Compound & System & Functional & Mean distance from molybdenum to the coordinated chlorine atoms [angstrom] & Average Mo–O(hydroxide) bond length [angstrom] & Mean Mo–O(aqua) distance [angstrom] & Number of solute–outer water hydrogen bonds with the solute as donor & Hydrogen-bond number N$_{HB}$ (donor: outer waters, acceptor: solute) \\
\hline
aqueous [MoCl3(OH)2(H2O)]⁻ & octahedral, triplet & B3LYP-D4/C-PCM with 12 explicit outer waters & 2.456 & 1.922 & 2.211 & 3 & 7 \\
aqueous [MoCl$_{3}$(OH)(H$_{2}$O)$_{2}$] complex & octahedral structure, 2S + 1 = 3 & B3LYP-D4/C-PCM with 12 explicit outer waters & 2.416 & 1.877 & 2.140 & 5 & 3 \\